Calculated properties

When Ga3TeSe2 (Cm, No. 8) ((001) plane strained biaxially by -0.5%) is calculated with rVV10, the lowest optical phonon frequency at Γ (imaginary shown as negative) is 45.58 1/cm.
We ran r2SCAN on ZrW (Fd-3m, No. 227) and found that its crystallographic density Dx is 12.41 g/cm^3, its nearest-neighbor distance averaged over all atoms is 2.881 angstrom, its unit-cell edge length a is 6.653 angstrom and its mean distance d_avg of the 8 nearest atoms from the Zr site is 2.881 angstrom.